First-principles data

Q: What does HSE06 give for Sn2Mg3O7 [Cmc21]?
A: The electronic permittivity is 3.49, the refractive index is 1.87, the birefringence is 0.017, the reflectance below the gap is 0.092 and the electronic polarisability is 14.3 Å³ per formula unit.

Q: What does HSE06 give for Sr6HoSc(BO3)6 [R-3]?
A: The electronic permittivity is 2.97, the refractive index is 1.72, the birefringence is 0.028, the reflectance below the gap is 0.071 and the electronic polarisability is 37.9 Å³ per formula unit.

Q: What does HSE06 give for NZP-type RbZr2P3O12?
A: The electronic permittivity is 2.77, the refractive index is 1.66, the birefringence is 0.029, the reflectance below the gap is 0.062 and the electronic polarisability is 23.7 Å³ per formula unit.

Q: What does HSE06 give for Se2S [P1]?
A: The electronic permittivity is 5.47, the refractive index is 2.34, the birefringence is 0.710, the reflectance below the gap is 0.161 and the electronic polarisability is 12.6 Å³ per formula unit.